According to hybrid DFT (HSE06), MgYAuGa (F-43m, No. 216) (uniaxially strained by +2% along [110], zero transverse strain) has a theoretical band gap of 0.00 eV.

According to r²SCAN+SOC, Ti3ZnIn2 (P4/mmm, No. 123) has a theoretical band gap of 0.00 eV.

According to HSE12s, Ba5Ga (P4/mmm, No. 123) has a theoretical band gap of 0.00 eV.

At the DD-RSH-CAM level, Ta2O5 (Cmmm) (+2.4% biaxial strain in the (010) plane) shows a theoretical band gap of 4.26 eV. Experiment gives unstrained Ta2O5 (phase not stated) a band gap of 4.2 eV (300 K).

At the DFT (PBEsol) level, BaAlSn (P-6m2, No. 187) shows a theoretical band gap of 0.00 eV.

According to DFT (r2SCAN), Pd2Ga3 (P-3m1) has a theoretical band gap of 0.00 eV.

According to HSEsol, In4Al2NSb5 (Pm) has a theoretical band gap of 0.00 eV.

At the DFT (r2SCAN) level, monoclinic Nb6C5 (C2/m, No. 12) shows a theoretical band gap of 0.00 eV. Experimentally, Nb6C5 (phase not stated) has a band gap of 0 eV (a metal, no gap).

At the GW (G₀W₀@r²SCAN) level, Ca2ZnO3 (Pnma) shows a theoretical band gap of 4.91 eV.

According to hybrid DFT (HSE06), RbK2LaCl6 (R3, No. 146) (uniaxially strained by +4.5% along [0001], zero transverse strain) has a theoretical band gap of 6.56 eV.

At the HSE03 level, Pb4CdSTe4 (R3m, No. 160) shows a theoretical band gap of 0.75 eV.

According to DFT (PBEsol), full-Heusler TaFe2Al (Fm-3m, No. 225) (8 GPa) has a theoretical band gap of 0.27 eV.

According to HISS, In5NP4 (R3m, No. 160) (under uniaxial strain of +1.5% in the [0001] direction) has a theoretical band gap of 0.18 eV.

At the hybrid DFT (HSE06) level, RuPSe (P21/c, No. 14) (in the RuAsSe lattice) shows a theoretical band gap of 0.82 eV.

According to HSE03, Ti2HfCN2 (Imm2, No. 44) (in the Ti2NbCN2 lattice) has a theoretical band gap of 0.00 eV.

According to SCAN, Ti2FeB6 (R-3m) has a theoretical band gap of 0.00 eV.